HISS run on AlInBaGe2 (P3m1) (remark: without LO-TO splitting) finished: highest zone-center phonon frequency = 268 cm⁻¹
Stillinger-Weber (force field) run on CdHg3Zn4Te8 (P3m1) (remark: without LO-TO splitting) finished: highest zone-center phonon frequency = 269 cm⁻¹
HSE06+D3(BJ) run on In4Se3S (R3m), at 1.5 GPa (remark: without LO-TO splitting) finished: highest zone-center phonon frequency = 285 cm⁻¹
PET-OMat-S (machine-learned potential) run on ordered In0.5Al0.5As0.75Sb0.25 (R3m) (remark: without LO-TO splitting) finished: highest zone-center phonon frequency = 342 cm⁻¹
PET-OMAD-S (machine-learned potential) run on molybdenum diboride (Pmmn) (remark: without LO-TO splitting) finished: highest zone-center phonon frequency = 763 cm⁻¹
DFT-PBEsol run on β-magnesium silver antimonide (remark: without LO-TO splitting) finished: highest zone-center phonon frequency = 216 cm⁻¹
DFT-PBEsol run on CdRb2F2Cl2 (I4/mmm) (remark: without LO-TO splitting) finished: highest zone-center phonon frequency = 311 cm⁻¹
PET-MAD-S 1.6 (machine-learned potential) run on ordered ZnS0.8Te0.2 (R3m) (remark: without LO-TO splitting) finished: highest zone-center phonon frequency = 336 cm⁻¹
PET-OMat-S (machine-learned potential) run on CuNb (P4/mmm) (remark: without LO-TO splitting) finished: highest zone-center phonon frequency = 225 cm⁻¹
DFT-HSE06 run on MnFe2Al (Fm-3m) (remark: not the ground state; doubtful; without LO-TO splitting) finished: highest zone-center phonon frequency = 276 cm⁻¹
DFT-PBEsol run on ordered Mg0.4Cd0.6S0.6Te0.4 (R3m), -1.6% [11-20] uniaxial strain (remark: without LO-TO splitting) finished: highest zone-center phonon frequency = 362 cm⁻¹
PET-MAD-S 1.6 (machine-learned potential) run on Hf3Mo (Immm) (remark: without LO-TO splitting) finished: highest zone-center phonon frequency = 192 cm⁻¹
DFT-HSE06 run on ScCoRhSi2 (I-4m2) (remark: without LO-TO splitting) finished: highest zone-center phonon frequency = 508 cm⁻¹
MACE-MPA-0 (machine-learned potential) run on AgInSrSe3 (Cmcm) (remark: without LO-TO splitting) finished: highest zone-center phonon frequency = 169 cm⁻¹
DFT-r2SCAN run on Nb3Ta2Ti (P4/mmm), ε = +3% along [110], all other strain components zero (remark: without LO-TO splitting) finished: highest zone-center phonon frequency = 203 cm⁻¹
DFT-r2SCAN run on Sn2Ag2Ni (P-6m2) (remark: without LO-TO splitting) finished: highest zone-center phonon frequency = 198 cm⁻¹